compound  space group  functional  remark  result
IrScSi  P6̄2m  HSE  doubtful: it includes the strain energy of another functional's geometry  energy of formation -1.27 eV/atom
C₃Ca₃Se  P6̄m2  SevenNet-l3i5 (machine-learned potential)  -  bulk modulus 54 GPa